Simulation summary

Compound, Symmetry, System, Method, Result, experiment
orthorhombic Ni2GeSi, Pmc21, -, GGA-PBE, density 6.972 g/cm³; mean distance to the nearest neighbour 2.319 Å; lattice constant a 3.415 Å; lattice constant b 5.747 Å; lattice constant c 5.294 Å; mean distance from the Ni site to its 10 nearest neighbours 2.541 Å, -
Fe5Pd4Pt, P4/mmm, -, GGA-PBEsol, density 11.28 g/cm³; mean distance to the nearest neighbour 2.647 Å; lattice constant a 2.672 Å; lattice constant c 18.56 Å; mean distance from the Pd site to its first shell of neighbours 2.702 Å, -
tetragonal ZnCuH2, P4/mmm, -, r²SCAN, density 6.329 g/cm³; mean distance to the nearest neighbour 1.916 Å; lattice constant a 3.619 Å; lattice constant c 2.624 Å; mean distance from the Cu site to its 8 nearest neighbours 2.235 Å, -
monoclinic Ag2CuTeS3I, Cm, -, GGA-PBE, density 5.155 g/cm³; mean distance to the nearest neighbour 2.445 Å; lattice constant a 8.989 Å; lattice constant b 7.621 Å; lattice constant c 5.944 Å; β of the conventional cell 94.62 °, -
tetragonal Pb2SSe, P4/mmm, -, GGA-PBEsol, density 8.050 g/cm³; mean distance to the nearest neighbour 3.002 Å; lattice constant a 4.249 Å; lattice constant c 6.004 Å; shortest distance from Pb to another atom 3.002 Å, -
orthorhombic Ta2LiAgS6, Cmmm, -, r²SCAN, density 5.530 g/cm³; mean distance to the nearest neighbour 2.486 Å; lattice constant a 9.187 Å; lattice constant b 9.211 Å; lattice constant c 4.749 Å; mean distance from the Ag site to its 4 nearest neighbours 2.799 Å, -
tetragonal Hf2SrPbO6, P4/mmm, -, GGA-PBEsol, density 9.002 g/cm³; mean distance to the nearest neighbour 2.216 Å; lattice constant a 4.100 Å; lattice constant c 8.205 Å; mean distance from the Hf site to its 6 nearest neighbours 2.051 Å, -
ZrF4, P2/c, -, r2SCAN+D3(BJ), density 4.609 g/cm³; mean distance to the nearest neighbour 2.112 Å; lattice constant a 5.470 Å; lattice constant b 4.965 Å; lattice constant c 4.981 Å; β of the conventional cell 117.0 °, "ZrF4 (monoclinic, C2/c): density 4.6 g/cm³ (single crystal)"
monoclinic SnCd4SiO8, P2/m, -, GGA-PBE, density 7.023 g/cm³; mean distance to the nearest neighbour 2.057 Å; lattice constant a 5.579 Å; lattice constant b 3.102 Å; lattice constant c 9.903 Å; β of the conventional cell 92.22 °, -
trigonal BiSnF, P3m1, -, PBE+D3(BJ), density 8.860 g/cm³; mean distance to the nearest neighbour 2.885 Å; lattice constant a 4.728 Å; lattice constant c 3.357 Å; mean distance from the Bi site to its 3 nearest neighbours 3.197 Å, -
RbZrFeAs2, I-4m2, spins alternating (101) planes, GGA-PBEsol, density 5.064 g/cm³; mean distance to the nearest neighbour 2.772 Å, -
cubic pyrochlore Nb2Ca2O7, -, (110) in-plane biaxial strain of -1%, GGA-PBEsol, density 4.523 g/cm³; mean distance to the nearest neighbour 2.038 Å; shortest distance from Ca to its first shell of neighbours 2.236 Å; longest distance from Ca to its first shell of neighbours 2.248 Å; strain normal to the (110) plane 0.600 %, unstrained Nb2Ca2O7 (P21): density 4.39 g/cm³